First-principles data

amorphous aluminum strontium oxide (Sr/(Al+Sr) = 0.17) by r²SCAN+rVV10 (remark: a learned potential made the glass) -> density 3.328 g/cc, E-modulus 117 GPa, average cation coordination number 4.76, mean nearest-neighbour bond distance 1.993 angstrom, energy of formation ΔEf -3.25 eV atom⁻¹
amorphous Ga–Ge–Te–Se (5 at.% Ga, 40 at.% Ge, 34.1 at.% Te and 20.9 at.% Se) by a learned potential -> density 5.088 g/cc, number density of atoms 33.10 atoms/nm³, average CN 3.009
amorphous Hf-Al-O-N (cation ratio Hf:Al = 72:28, N/(N+O) = 0.5) by r²SCAN+rVV10 (remark: a learned potential made the glass) -> density 8.497 g/cc, E-modulus 171 GPa, average cation coordination number 5.38, mean nearest-neighbour bond distance 2.069 angstrom, energy of formation ΔEf -2.57 eV atom⁻¹
amorphous SiMgGeOx (Si:Mg:Ge = 66:20:14) by r²SCAN+rVV10 (remark: a learned potential made the glass) -> density 2.629 g/cc, E-modulus 69.2 GPa, average cation coordination number 4.11, mean nearest-neighbour bond distance 1.724 angstrom, energy of formation ΔEf -2.77 eV atom⁻¹
amorphous Sn–Ge–Se (12 at.% Sn, 34 at.% Ge and 54 at.% Se) by r²SCAN+rVV10 (remark: a learned potential made the glass) -> density 4.932 g/cc, E-modulus 25.1 GPa, mean coordination number (MCN) 2.91, mean nearest-neighbour bond distance 2.550 angstrom, energy of formation ΔEf -0.213 eV atom⁻¹
amorphous Hf-Y-Zr-O-N (cation ratio Hf:Y:Zr = 50:33:17, N/(N+O) = 0.22) by r²SCAN+rVV10 (remark: a learned potential made the glass) -> density 7.602 g/cc, E-modulus 143 GPa, average cation coordination number 6.17, mean nearest-neighbour bond distance 2.199 angstrom, energy of formation ΔEf -3.29 eV atom⁻¹
amorphous TaLaHfOx (Ta:La:Hf = 40:31:29) by r²SCAN+rVV10 (remark: a learned potential made the glass) -> density 7.900 g/cc, E-modulus 108 GPa, average cation coordination number 6.50, mean nearest-neighbour bond distance 2.208 angstrom, energy of formation ΔEf -3.49 eV atom⁻¹
Co–Ta–W glass (84 at.% Co, 10 at.% Ta and 6 at.% W) by DFT (r2SCAN) (remark: a learned potential made the glass) -> density 10.99 g/cc, mean coordination number (MCN) 12.6, mean nearest-neighbour bond distance 2.569 angstrom, energy of formation ΔEf 0.122 eV atom⁻¹
amorphous Si-Ba-Al-O-N (cation ratio Si:Ba:Al = 70:25:5, N/(N+O) = 0.65) by r²SCAN+rVV10 (remark: a learned potential made the glass) -> density 3.702 g/cc, E-modulus 102 GPa, average cation coordination number 4.81, mean nearest-neighbour bond distance 2.170 angstrom, energy of formation ΔEf -1.82 eV atom⁻¹
amorphous Si-Mg-O-N (cation ratio Si:Mg = 59:41, N/(N+O) = 0.42) by r²SCAN+rVV10 (remark: a learned potential made the glass) -> density 2.882 g/cc, E-modulus 143 GPa, average cation coordination number 4.31, mean nearest-neighbour bond distance 1.867 angstrom, energy of formation ΔEf -2.16 eV atom⁻¹
amorphous Ge–Si–As–Se (17 at.% Ge, 15 at.% Si, 8 at.% As and 60 at.% Se) by r²SCAN+rVV10 (remark: a learned potential made the glass) -> density 3.904 g/cc, E-modulus 17.4 GPa, mean coordination number (MCN) 2.70, mean nearest-neighbour bond distance 2.360 angstrom, energy of formation ΔEf -0.254 eV atom⁻¹
amorphous Zn61In29Si10 oxide by r²SCAN+rVV10 (remark: a learned potential made the glass) -> density 5.678 g/cc, E-modulus 95.6 GPa, average cation coordination number 4.56, mean nearest-neighbour bond distance 2.014 angstrom, energy of formation ΔEf -1.81 eV atom⁻¹